Calculated properties

α-cristobalite SiO2(101) with a single-silanol density of 4.9 nm⁻², band of the Si-O stretch of OH bonded to Si (mixed with the motion of the slab's own bonds; 2 modes per cell) at the reacting site before the step O-HfBr3* + NH3 → O-HfBr2(NH2)* + HBr (earlier: HfBr4 binds at O-H and loses Br as HBr), 1.6 nm² cell / HSE06-D3(BJ) (remark: such values missed their lab check in r2SCAN+rVV10) / harmonic freq. (intensity-weighted avg.): 986 cm-1